Computed values

PBEsol ΔSCF on r2SCAN+rVV10 geometries predicts that a surface Co atom (bonded to H and 9 Co, and to Ge of the adsorbate; 0.1 Å above the adsorbate-free surface's top heavy atom; one of 2 alike) beside the adsorbed product of the step GeH4 → GeH3* + H* on bare Co(0001) (coverage 1.19 per nm²) (remark: its lab check passed, but had no case like this; its calibration, in a metal, may not carry over; the product may have lower forms; about the mean of a spin-split line) has a Co 2p3/2 binding energy (referenced to the Fermi level, calibrated to one measured line) of 778.32 eV.